Computed values

| Formula | System | Theory | Remark | Initial-state ΔBE(Y 3d) vs. defect-free crystal (single atom at r = 1.0 Å from defect center) [eV] | Initial-state ΔBE(Y 3d) vs. defect-free crystal (single atom at r = 2.9 Å from defect center) [eV] | Initial-state ΔBE(Y 3d) vs. defect-free crystal (single atom at r = 3.3 Å from defect center) [eV] | Initial-state ΔBE(Y 3d) vs. defect-free crystal (single atom at r = 3.4 Å from defect center) [eV] | Initial-state ΔBE(Y 3d) vs. defect-free crystal (single atom at r = 3.7 Å from defect center) [eV] | Initial-state ΔBE(Y 3d) vs. defect-free crystal (single atom at r = 3.8 Å from defect center) [eV] |
|---|---|---|---|---|---|---|---|---|---|
| cubic yttria | H–O defect pair (Hᵢ–Oᵢ), in the q = +1 charge state | r²SCAN | such values missed their lab check, which had only other elements | 0.49 | 0.54 | 0.20 | 0.03 | 0.39 | 0.36 |